Computed values

According to optB86b-vdW, NaCl-type SnSb has a bulk modulus of 55 GPa.

According to BLYP, LiGa₃ (Pm3̄m, No. 221) has a bulk modulus of 30 GPa.

At the PET-OMAD-S (machine-learned potential) level, Au₂BiSn (P6̄m2, No. 187) shows a bulk modulus of 84 GPa.

At the PET-OMAD-S (machine-learned potential) level, Ta₅Pt₃Si₈ (Pm, No. 6) shows a bulk modulus of 183 GPa.

At the SevenNet-0 (machine-learned potential) level, Ba2InNbO6 (Amm2) shows a bulk modulus of 100 GPa.

According to DFT-LDA, SiSSe (P3m1, No. 156) has a bulk modulus of 45 GPa.

According to PET-MAD-S 1.6 (machine-learned potential), ZrNbN₂ (P3̄m1, No. 164) has a bulk modulus of 228 GPa.

At the PET-OMat-S (machine-learned potential) level, LiNbF₃ (P6₃/mmc, No. 194) shows a bulk modulus of 44 GPa.